tungsten(110) [Pm3̄n]/scandium aluminate (100) [Pnma]
functional: r²SCAN+rVV10
remark: this method failed a lab check: work of separation
separation work: 2.63 J/m^2

tantalum dioxide (100) [P4₂/mnm]/molybdenum trioxide (100) [Pnma]
functional: r²SCAN+rVV10
remark: this method failed a lab check: work of separation
separation work: 2.29 J/m^2

CdZnTe₂(001) [P4̄m2] [zincblende (100)]/Sr₃Ti₂O₇(001) [I4/mmm]
functional: r²SCAN+rVV10
separation work: 0.76 J/m^2
minimum distance across the interface d_min: 1.92 angstrom
potential step due to the interface dipole: 2.52 eV

nickel monoaluminide (110) [Pm3̄m]/tantalum(110) [Im3̄m]
functional: r²SCAN+rVV10
separation work: 4.33 J/m^2
minimum distance across the interface d_min: 2.66 angstrom
contact potential difference: -0.08 eV